| formula | case | functional | result |
|---|---|---|---|
| pyrite-type nickel diphosphide | - | DFT-PBEsol | Voigt–Reuss–Hill shear modulus 104.8 GPa; E_VRH 259.6 GPa; single-crystal elastic constant C11 379.9 GPa; single-crystal elastic constant C12 58.06 GPa; single-crystal elastic constant C44 78.15 GPa; polycrystalline Poisson's ratio ν (Hill average) 0.238 |
| 9R-barium ruthenate | strained +1.8% in shear between [1-100] and [11-20] | DFT-r2SCAN | mean NN distance 2.160 Å; distance from barium to the closest atom in its first coordination shell 2.853 Å; first-shell Ba bond distance (max.) 2.987 Å |